First-principles data

1. non-crystalline InGaZnO₄ formed by cooling at 3 kelvin per picosecond, O atom (bonded to 3 In and 1 Ga; 3.52 Å from the defect) at interstitial H (charge -1; as H on metal; nearest metals Ga at 1.6 Å, Zn at 2.0 Å, Zn at 2.4 Å, Ga at 3.1 Å and Zn at 3.1 Å): DFT-r2SCAN (remark: not checked against measurements; a learned potential made the glass; usually not the lowest form at this charge; without the cell's charged background, about 0.2 eV higher per unit of positive charge; with the core hole its sign may differ) ΔE_B(O 1s, initial state) with respect to the pristine-film O average 0.51 eV, defect-induced initial-state shift in the O 1s binding energy of the same atom 0.09 eV